Simulation summary

amorphous SiO2 on amorphous InGaZnO4, added S atom (bonded to 1 Si at 2.13 Å, 1 Ga at 2.31 Å and 1 In at 2.60 Å; 0.7 Å into the amorphous InGaZnO4 from the interface) at an O vacancy with added S (charge 0; 0.7 Å into the amorphous InGaZnO4 from the interface) in a stack by HSE (remark: one small model of the interface) → intrinsic-atomic-orbital (IAO) charge of S (ground state) -0.41 e